Computed values

We ran PBE0-D3(BJ)//ωB97X-D3(BJ) on the gas-phase silylation Ni(CH2CHCH2)Cp + Si2H6 → Ni(SiH3)Cp + SiH3CH2CHCH2 (remark: not checked against measurements) and found that its molar reaction enthalpy Δ$_{r}$H at T = 298 K is 64.4 kJ/mol.
When the gas-phase insertion InF3 + SiH2 → In(SiH2F)F2 is calculated with PW6B95-D3(BJ)//ωB97X-D3(BJ), the molar reaction enthalpy Δ$_{r}$H at T = 298 K is -366.0 kJ/mol.
When the metathesis reaction WOCl$_{4}$ + BH$_{3}$ → WH(O)Cl$_{3}$ + BH$_{2}$Cl in the gas phase is calculated with PW6B95-D3(BJ)//ωB97X-D3(BJ) (remark: not checked against measurements), the molar reaction enthalpy Δ$_{r}$H at T = 298 K is -21.5 kJ/mol.
When the silyl-transfer reaction SiCl$_{4}$ + SiH$_{4}$ → SiH$_{3}$SiCl$_{3}$ + HCl in the gas phase is calculated with PBE0-D3(BJ)//ωB97X-D3(BJ) (remark: not checked against measurements), the molar reaction enthalpy Δ$_{r}$H at T = 298 K is 75.6 kJ/mol.
When the gas-phase reaction WCp2H2 + HF → WCpH2F + CpH is calculated with CCSD(T)//PBE0-D3(BJ) (remark: not checked against measurements), the ΔH(298 K) of reaction is 132.5 kJ/mol.
We ran r²SCAN-D4//ωB97X-D3(BJ) on the gas-phase reaction Hf(CH3O)3Cp + SiH(NH2)3 → HfH(CH3O)3 + Si(NH2)3(cyclo[CHCHCHCHCH]) (second reactant: a molecular model of a hydride on nitride; surface modeled: silicon nitride) (remark: not checked against measurements) and found that its molar reaction enthalpy Δ$_{r}$H at T = 298 K is 141.9 kJ/mol.
When the gas-phase reaction Cd(NEt2)2 → CdH(NEt2) + EtN=CHMe is calculated with PBE0-D3(BJ) (remark: not checked against measurements), the ΔH(298 K) of reaction is 62.2 kJ/mol and the reaction entropy at 298 K and 1 bar is 176 J/(mol K).
When the gas-phase reaction AlHI2 → AlI2 + H is calculated with optB88-vdW//PBE0-D3(BJ) (remark: not checked against measurements), the enthalpy change for the reaction at 298 K is 320.9 kJ/mol.
When the gas-phase reaction RhH(PF3)4 + NH3 → Rh(NH2)(PF3)4 + H2 is calculated with ωB97M(2)//PBE0-D3(BJ) (remark: not checked against measurements; a species has a lower, rearranged form), the ΔH(298 K) of reaction is 303.0 kJ/mol.
When the gas-phase reaction V(OtBu)4 + NH3 → V(NH2)(OtBu)3 + tBuOH is calculated with PBE0-D3(BJ) (remark: not checked against measurements), the ΔH(298 K) of reaction is 59.2 kJ/mol and the reaction entropy at 298 K and 1 bar is 50 J/(mol K).
When the gas-phase ligand exchange Ga(CH3)3 + SiH(CH3)3 → GaH(CH3)2 + Si(CH3)4 is calculated with PBE0-D3(BJ)//ωB97X-D3(BJ) (remark: not checked against measurements), the molar reaction enthalpy Δ$_{r}$H at T = 298 K is -14.4 kJ/mol.
When the gas-phase reaction CH3N(CH3)CHCH2 → HN(CH3)2 + C2H2 is calculated with r²SCAN+rVV10//PBE0-D3(BJ) (remark: not checked against measurements), the enthalpy change for the reaction at 298 K is 186.6 kJ/mol.
When the gas-phase reaction GeMe4 + H2O → GeMe3(OH) + CH4 is calculated with PBE0-D3(BJ) (remark: not checked against measurements), the ΔH(298 K) of reaction is -48.5 kJ/mol and the reaction entropy at 298 K and 1 bar is 13 J/(mol K).
When the gas-phase oxidative addition IrCp + SiH4 → IrH(SiH3)Cp is calculated with ωB97M-V//ωB97X-D3(BJ) (remark: this method missed its lab check on transition metals' reaction enthalpies; strong spin-orbit coupling is left out), the molar reaction enthalpy Δ$_{r}$H at T = 298 K is -294.1 kJ/mol, the free enthalpy of reaction Δ$_{r}$G at 100 °C and 1 bar is -235.7 kJ/mol, the free enthalpy of reaction Δ$_{r}$G at 200 °C and 1 bar is -219.9 kJ/mol, the free enthalpy of reaction Δ$_{r}$G at 300 °C and 1 bar is -204.2 kJ/mol and the free enthalpy of reaction Δ$_{r}$G at 400 °C and 1 bar is -188.7 kJ/mol.
When the gas-phase reaction SiCl3F → SiCl2F + Cl is calculated with CCSD(T)//PBE0-D3(BJ), the enthalpy change for the reaction at 298 K is 465.7 kJ/mol.
When the gas-phase reaction VEt4 → VHEt3 + C2H4 is calculated with CCSD(T)//PBE0-D3(BJ) (remark: not checked against measurements), the ΔH(298 K) of reaction is 132.0 kJ/mol.
When the gas-phase reaction BEt3 → BHEt2 + C2H4 is calculated with r²SCAN-D4//PBE0-D3(BJ) (remark: not checked against measurements), the ΔH(298 K) of reaction is 144.7 kJ/mol.
When the gas-phase reaction MgCp2 + H2O → MgCp(OH) + CpH is calculated with ωB97M(2)//PBE0-D3(BJ) (remark: not checked against measurements), the ΔH(298 K) of reaction is 39.8 kJ/mol.
We ran ωB97M(2)//PBE0-D3(BJ) on the gas-phase reaction GeCl3(OEt) → GeCl3(OH) + C2H4 (remark: not checked against measurements) and found that its ΔH(298 K) of reaction is 65.0 kJ/mol.
We ran PBE0-D3(BJ) on the gas-phase reaction SiBr2(CH3)2 → SiBr(CH3)2 + Br (remark: not checked against measurements) and found that its enthalpy change for the reaction at 298 K is 394.0 kJ/mol and its reaction entropy at 298 K and 1 bar is 146 J/(mol K).
When the gas-phase ligand exchange ReF6 + Al(CH3)3 → Re(CH3)F5 + Al(CH3)2F is calculated with r²SCAN-D4//ωB97X-D3(BJ) (remark: not checked against measurements; strong spin-orbit coupling is left out), the molar reaction enthalpy Δ$_{r}$H at T = 298 K is -94.8 kJ/mol.
When the gas-phase reaction cyclo[C(CH2CH3)(SiCl3)CHCHCHCH] → cyclo[C(CHCH3)CHCHCHCH] + SiHCl3 is calculated with ωB97M-V//PBE0-D3(BJ) (remark: not checked against measurements), the enthalpy change for the reaction at 298 K is 124.5 kJ/mol.
When the gas-phase reaction BH2N(C(CH3)(NCH(CH3)2))(CH(CH3)2) → CH3CH(CH3)NC(CH3)NC(CH3)CH3 + BH3 is calculated with PBE0-D3(BJ) (remark: not checked against measurements), the enthalpy change for the reaction at 298 K is 255.8 kJ/mol and the reaction entropy at 298 K and 1 bar is 156 J/(mol K).
We ran PBE0-D3(BJ)//ωB97X-D3(BJ) on the gas-phase oxidative addition RhCp(CO) + CH4 → RhH(CH3)Cp(CO) (remark: the same calculation in ωB97M-V missed its lab check on transition metals' reaction enthalpies) and found that its molar reaction enthalpy Δ$_{r}$H at T = 298 K is -72.5 kJ/mol.
We ran optB88-vdW//PBE0-D3(BJ) on the gas-phase reaction CH3CH2CH2N(CH3)CH3 → CH3N(CH2)CH3 + C2H5 (remark: not checked against measurements) and found that its enthalpy change for the reaction at 298 K is 308.6 kJ/mol.
We ran r²SCAN-D4//ωB97X-D3(BJ) on the metathesis reaction SiBr$_{4}$ + SiH$_{3}$N(CH$_{3}$)$_{2}$ → SiBr$_{3}$N(CH$_{3}$)$_{2}$ + SiH$_{3}$Br in the gas phase (remark: not checked against measurements) and found that its molar reaction enthalpy Δ$_{r}$H at T = 298 K is -34.2 kJ/mol.
We ran ωB97M-V//PBE0-D3(BJ) on the gas-phase reaction IrCl3 + H2 → IrHCl2 + HCl (remark: not checked against measurements) and found that its ΔH(298 K) of reaction is -31.7 kJ/mol, its ΔG (298 K, 1 bar) is -38 kJ/mol, its ΔG (500 K, 1 bar) is -43 kJ/mol and its ΔG (700 K, 1 bar) is -47 kJ/mol.
When the gas-phase oxidative addition of NH$_{3}$ to IrH(CO)$_{3}$ to form IrH$_{2}$(NH$_{2}$)(CO)$_{3}$ is calculated with PBE0-D3(BJ)//ωB97X-D3(BJ) (remark: the same calculation in ωB97M-V missed its lab check on transition metals' reaction enthalpies), the molar reaction enthalpy Δ$_{r}$H at T = 298 K is 25.7 kJ/mol.
When the gas-phase reaction CH3CH(CH3)NCHCHNC(CH2)CH3 → CH3C(CH2)NCHCHNC(CH3)CH3 + H is calculated with r²SCAN-D4//PBE0-D3(BJ) (remark: not checked against measurements), the enthalpy change for the reaction at 298 K is 285.4 kJ/mol.
We ran PBE0-D3(BJ) on the gas-phase reaction W((CH3)3CN)2(N(CH3)2)2 → W((CH3)3CN)2(N(CH3)2) + N(CH3)2 (remark: not checked against measurements) and found that its enthalpy change for the reaction at 298 K is 344.2 kJ/mol and its reaction entropy at 298 K and 1 bar is 202 J/(mol K).
We ran r²SCAN-D4//PBE0-D3(BJ) on the gas-phase reaction Bi(OMe)3 + H2O → Bi(OH)(OMe)2 + MeOH (remark: not checked against measurements) and found that its ΔH(298 K) of reaction is 1.1 kJ/mol.
We ran ωB97M(2)//PBE0-D3(BJ) on the gas-phase reaction Ti(iBu)(NMe2)3 → TiH(NMe2)3 + Me2C=CH2 (remark: not checked against measurements) and found that its ΔH(298 K) of reaction is 104.2 kJ/mol.